1. monoclinic SrLa2AlO [No. 10], B_O, 1 in 6: DFT (r2SCAN) substitution energy 7.24 eV